{"compound": "the aqueous cleavage of the Ge-Si bond of GeH3-SiH3 (a cluster model of SiGe) by water (helped by NH3)", "system": "3 further explicit waters, etchant at 1 mol/L, direct path with no adduct", "method": "LC-ωPBE-D3(BJ)/SMD//B3LYP-D4", "remark": "this method missed its lab check; the change with temperature is unreliable; rough, as its top isn't a saddle; ωB97M-V's barriers for Ge and SiGe are far above those from measured etch rates", "lg(k/s⁻¹) per bond from Eyring theory at 80 °C and c(etchant) = 1 mol/L": -12.4}
{"compound": "F⁻-induced Ge-Ge bond breaking in Ge(GeH3)(OH)2-GeH3 (a germanium cluster model) in water", "system": "extra explicit waters: 2, etchant: 1 M, mechanism: associative", "method": "ωB97M-V/C-PCM//B3LYP-D4", "remark": "this method missed its lab check; the change with temperature is unreliable; ωB97M-V's barriers for Ge and SiGe are far above those from measured etch rates", "lg(k/s⁻¹) per bond from Eyring theory at 80 °C and c(etchant) = 1 mol/L": -1.8}
{"compound": "HCl attack on a HfF3-OHf(OH)3 cluster representing HfO2 with Hf–O bond rupture in aqueous medium", "system": "explicit solvation by 3 extra waters, 1 molar etchant in preassociated form, bond from metal to entering group formed first", "method": "LC-ωPBE-D3(BJ)/SMD//B3LYP-D4", "remark": "this method missed its lab check; the change with temperature is unreliable; the metal has fewer neighbors than in many solids, so may react far more easily than its film; the metal may hold too few waters; ωB97M-V's barriers on metals are below measured ones; forms with a further bridge, which can be much lower, were left out", "log10 of the Eyring rate constant per bond (s⁻¹) at 80 °C and 1 M preassociated etchant": 3.0}
{"compound": "acid hydrolysis of the Si–Ge bond in the SiGe cluster model SiH2(OH)-GeH3 by aqueous H3O⁺", "system": "direct reaction in 1 M etchant without forming an adduct, 3 extra explicit solvent waters", "method": "r²SCAN-D4/SMD//B3LYP-D4", "remark": "this method missed its lab check; the change with temperature is unreliable; probably too high, as the hydronium must stay beside the bond; ωB97M-V's barriers for Ge and SiGe are far above those from measured etch rates", "lg(k/s⁻¹) per bond from Eyring theory at 80 °C and c(etchant) = 1 mol/L": -7.4, "lg(k/s⁻¹) per bond from Eyring theory at 160 °C and c(etchant) = 1 mol/L": -5.5}
{"compound": "aqueous-phase Si–O bond scission by H3PO4 + H3O⁺ in the SiO2 model cluster Si(OH)F2-OSiH3", "system": "associative route in 1 M pre-associated etchant with 3 extra explicit solvent waters", "method": "LC-ωPBE-D3(BJ)/SMD//B3LYP-D4", "remark": "this method missed its lab check; the change with temperature is unreliable", "log10 of the Eyring rate constant per bond (s⁻¹) at 80 °C and 1 M preassociated etchant": 1.5, "log10 of the Eyring rate constant per bond (s⁻¹) at 160 °C and 1 M preassociated etchant": 1.7}
{"compound": "the aqueous cleavage of the Ge-Ge bond of GeH(GeH3)(OH)-GeH3 (a cluster model of germanium) by NH2O⁻", "system": "3 further explicit waters, etchant at 1 mol/L, associative path", "method": "PBE0-D3(BJ)/SMD//B3LYP-D4", "remark": "this method missed its lab check; the change with temperature is unreliable; ωB97M-V's barriers for Ge and SiGe are far above those from measured etch rates", "lg(k/s⁻¹) per bond from Eyring theory at 80 °C and c(etchant) = 1 mol/L": 0.6}
{"compound": "H3O⁺-mediated hydrolytic rupture of the Hf–N bond of the oxidized hafnium nitride surface model Hf(OH)3-NH2 in aqueous acid", "system": "3 extra explicit H2O, [etchant] = 1 M, hydrolysis pathway", "method": "PBE0-D3(BJ)/SMD//B3LYP-D4", "remark": "this method missed its lab check; the change with temperature is unreliable; the metal has fewer neighbors than in many solids, so may react far more easily than its film; the metal may hold too few waters; ωB97M-V's barriers on metals are below measured ones", "lg(k/s⁻¹) per bond from Eyring theory at 80 °C and c(etchant) = 1 mol/L": 5.4, "lg(k/s⁻¹) per bond from Eyring theory at 160 °C and c(etchant) = 1 mol/L": 6.8}
{"compound": "Zr-N scission by OH⁻ at an oxidized Zr nitride surface (aqueous, cluster model Zr(OH)3-NHZr(OH)3)", "system": "3 extra explicit H2O, [etchant] = 1 M, hydrolysis pathway", "method": "r²SCAN-D4/SMD//B3LYP-D4", "remark": "this method missed its lab check; the change with temperature is unreliable; the metal has fewer neighbors than in many solids, so may react far more easily than its film; the metal may hold too few waters; ωB97M-V's barriers on metals are below measured ones; forms with a further bridge, which can be much lower, were left out", "lg(k/s⁻¹) per bond from Eyring theory at 80 °C and c(etchant) = 1 mol/L": 5.3}
{"compound": "wet-etch step in which aqueous HF2⁻ breaks the Ge-O bond of the SiGe oxide model Ge(OH)3-OSiH3", "system": "extra explicit waters: 2, etchant: 1 M, mechanism: associative", "method": "PBE0-D3(BJ)/SMD//B3LYP-D4", "remark": "this method missed its lab check; the change with temperature is unreliable", "lg(k/s⁻¹) per bond from Eyring theory at 80 °C and c(etchant) = 1 mol/L": 5.5}
{"compound": "the aqueous cleavage of the Ti-N bond of Ti(NH2)3-NHTi(NH2)3 (a cluster model of a nitrogen-rich nitride of Ti) by HCl", "system": "3 further explicit waters, etchant at 1 mol/L, its parts already together, direct path with no adduct", "method": "LC-ωPBE-D3(BJ)/SMD//B3LYP-D4", "remark": "this method missed its lab check; the change with temperature is unreliable; the metal has fewer neighbors than in many solids, so may react far more easily than its film; the metal may hold too few waters; ωB97M-V's barriers on metals are below measured ones; forms with a further bridge, which can be much lower, were left out", "log10 of the Eyring rate constant per bond (s⁻¹) at 80 °C and 1 M preassociated etchant": 1.8}
{"compound": "SiF3-CH2SiH3 Si-C bond oxidation by the anion HO2⁻ in aqueous solution, cluster model of SiC or SiCO", "system": "3 additional explicit water molecules, 1 M etchant, stepwise oxidation", "method": "ωB97M-V/C-PCM//B3LYP-D4", "remark": "this method missed its lab check; the change with temperature is unreliable; probably too high, as this functional overestimates saddles with a long O-O bond", "lg(k/s⁻¹) per bond from Eyring theory at 80 °C and c(etchant) = 1 mol/L": -6.4}
{"compound": "H3PO4 attack on a Cd(OH)(H2O)2-TeH cluster representing CdTe with Cd–Te bond rupture in aqueous medium", "system": "3 additional explicit H₂O, etchant at 1 mol L⁻¹, path starting with binding of the new group at the metal center", "method": "ωB97M-V/C-PCM//B3LYP-D4", "remark": "this method missed its lab check; the change with temperature is unreliable; the metal has fewer neighbors than in many solids, so may react far more easily than its film; the metal may hold too few waters; ωB97M-V's barriers on metals are below measured ones", "lg(k/s⁻¹) per bond from Eyring theory at 80 °C and c(etchant) = 1 mol/L": 5.7, "lg(k/s⁻¹) per bond from Eyring theory at 160 °C and c(etchant) = 1 mol/L": 7.4}
{"compound": "the aqueous cleavage of the Si-O bond of Si(OSiH3)2(O⁻)-OSiH3 (a cluster model of SiO2 in an alkali) by OH⁻", "system": "3 further explicit waters, etchant at 1 mol/L, associative path", "method": "LC-ωPBE-D3(BJ)/SMD//B3LYP-D4", "remark": "this method missed its lab check; the change with temperature is unreliable; continuum solvation is poor at so high a charge", "lg(k/s⁻¹) per bond from Eyring theory at 80 °C and c(etchant) = 1 mol/L": -1.0}
{"compound": "oxidation of the Si-H bond of Si(OH)3-H by H2O2 in aqueous HF", "system": "extra explicit H2O: 3, etchant: 1 M and preassociated, oxidation: multistep", "method": "ωB97M-V/C-PCM//B3LYP-D4", "remark": "this method missed its lab check; the change with temperature is unreliable", "log10 of the Eyring rate constant per bond (s⁻¹) at 80 °C and 1 M preassociated etchant": -6.3}
{"compound": "oxidation in aqueous solution of the Si-Si bond in SiF-Si at a corner atom of a ten-silicon-atom cage capped with H, mimicking a (111) face, by ClO⁻ ions", "system": "3 additional explicit water molecules, 1 M etchant, stepwise oxidation", "method": "LC-ωPBE-D3(BJ)/SMD//B3LYP-D4", "remark": "this method missed its lab check; the change with temperature is unreliable; the vibrations don't confirm a saddle; only the oxidant's O transfer was searched, and its Cl transfer may be much faster", "lg(k/s⁻¹) per bond from Eyring theory at 80 °C and c(etchant) = 1 mol/L": 3.5}
{"compound": "the aqueous cleavage of the Si-N bond of Si(NH2)2(OH)-NHSiH3 (a cluster model of silicon nitride) by water", "system": "1 further explicit water, in pure water, associative path", "method": "PBE0-D3(BJ)/SMD//B3LYP-D4", "remark": "this method missed its lab check; the change with temperature is unreliable; ωB97M-V's Si-N barriers are far below those from measured etch rates", "base-10 logarithm of the per-bond Eyring rate (s⁻¹) in neat water at 80 °C": 1.6, "base-10 logarithm of the per-bond Eyring rate (s⁻¹) in neat water at 160 °C": 2.2}
{"compound": "Ga(OH)2(H2O)-AsH2 + H2O2 reaction in water (Ga–As bond oxidation, cluster model of GaAs)", "system": "3 additional explicit water molecules, 1 M etchant, stepwise oxidation", "method": "LC-ωPBE-D3(BJ)/SMD//B3LYP-D4", "remark": "this method missed its lab check; B3LYP-D4 and ωB97M-V disagree, so the saddle may be misplaced; the metal has fewer neighbors than in many solids, so may react far more easily than its film; the metal may hold too few waters; ωB97M-V's barriers on metals are below measured ones", "lg(k/s⁻¹) per bond from Eyring theory at 25 °C and c(etchant) = 1 mol/L": -12.4}
{"compound": "aqueous cleavage of the Si-Si bond of Si(OH)3-SiH2CH3 (a cluster model of carbon-doped silicon) by water", "system": "extra explicit H2O: 3, medium: pure water, mechanism: associative", "method": "LC-ωPBE-D3(BJ)/SMD//B3LYP-D4", "remark": "this method missed its lab check; the change with temperature is unreliable", "base-10 logarithm of the per-bond Eyring rate (s⁻¹) in neat water at 80 °C": -9.3, "base-10 logarithm of the per-bond Eyring rate (s⁻¹) in neat water at 160 °C": -6.9}
{"compound": "acid hydrolysis of the Si–O bond in the SiO2 cluster model Si(OH)3-OSiH3 by aqueous H3O⁺", "system": "extra explicit waters: 6, etchant: 1 M, mechanism: associative", "method": "PBE0-D3(BJ)/SMD//B3LYP-D4", "remark": "this method missed its lab check; the change with temperature is unreliable; probably too high, as the hydronium must stay beside the bond", "lg(k/s⁻¹) per bond from Eyring theory at 80 °C and c(etchant) = 1 mol/L": 0.4, "lg(k/s⁻¹) per bond from Eyring theory at 160 °C and c(etchant) = 1 mol/L": 0.9}
{"compound": "the aqueous cleavage of the Si-O bond of SiF3-OHf(OH)3 (a cluster model of a silicate of Hf) by F⁻", "system": "3 further explicit waters, etchant at 1 mol/L, associative path", "method": "LC-ωPBE-D3(BJ)/SMD//B3LYP-D4", "remark": "this method missed its lab check; the change with temperature is unreliable; the metal has fewer neighbors than in many solids, so may react far more easily than its film; the metal may hold too few waters; forms with a further bridge, which can be much lower, were left out", "lg(k/s⁻¹) per bond from Eyring theory at 80 °C and c(etchant) = 1 mol/L": 6.8}
{"compound": "the aqueous oxidation of the Si-Si bond of Si(OH)3-Si(OH)3 (a cluster model of silicon) by peracetic acid", "system": "3 further explicit waters, etchant at 1 mol/L, multistep oxidation", "method": "r²SCAN-D4/SMD//B3LYP-D4", "remark": "this method missed its lab check; the change with temperature is unreliable", "lg(k/s⁻¹) per bond from Eyring theory at 80 °C and c(etchant) = 1 mol/L": 0.3}
{"compound": "aqueous cleavage of the Si-O bond of Si(OH)2-O in the ring Si(OH)2O(SiH2O)2 (a cluster model of strained SiO2) by two HF", "system": "associative route in 1 M pre-associated etchant with 3 extra explicit solvent waters", "method": "r²SCAN-D4/SMD//B3LYP-D4", "remark": "this method missed its lab check; the change with temperature is unreliable", "log10 of the Eyring rate constant per bond (s⁻¹) at 80 °C and 1 M preassociated etchant": 4.0}
{"compound": "splitting of the Si–N linkage of Si(OH)3-NHSi(OH)3 (a molecular model of silicon nitride) by a pair of HF molecules in aqueous media", "system": "associative route in 1 M pre-associated etchant with 3 extra explicit solvent waters", "method": "LC-ωPBE-D3(BJ)/SMD//B3LYP-D4", "remark": "this method missed its lab check; the change with temperature is unreliable; ωB97M-V's Si-N barriers are far below those from measured etch rates", "log10 of the Eyring rate constant per bond (s⁻¹) at 80 °C and 1 M preassociated etchant": 5.5}
{"compound": "Si–Si cleavage step in silicon wet etching by aqueous HF2⁻ with NH4⁺ (cluster model Si(SiH3)2F-SiH3)", "system": "associative route in 1 M pre-associated etchant with 3 extra explicit solvent waters", "method": "LC-ωPBE-D3(BJ)/SMD//B3LYP-D4", "remark": "this method missed its lab check; the change with temperature is unreliable", "log10 of the Eyring rate constant per bond (s⁻¹) at 80 °C and 1 M preassociated etchant": -3.9}